At the ωB97M-V//r2SCAN+rVV10 level, an inhibitor layer of hexanethiol (bound by HexSH + OH* → C6H13S* + H2O) on a-Al$_2$O$_3$ with a surface OH coverage of 7.2 per nm² (1.11 nm² supercell) (remark: r2SCAN+rVV10 missed its lab check on layers' densities and losses; one patch of a glass that a learned potential made; the slab has a lower form) shows a saturation coverage, until sites run out or further molecules gain over 0.5 eV less than the first of 4.5 molecules per nm².
According to HISS + transition-state theory with a kT/h prefactor, near-interface regular oxygen atom, a-HfO$_2$ on a-In$_2$O$_3$ (1.0 Å into the amorphous HfO2 from interface 1, total charge +1, reaction: O-H → H on another O, sought towards the channel's middle) (remark: one path at one site in one model; not checked against measurements) has a log10(k$_{rev}$/s⁻¹) with zero-point energy correction at 125 °C of 5.8 and a log10(k$_{rev}$/s⁻¹) with zero-point energy correction at 400 °C of 9.0.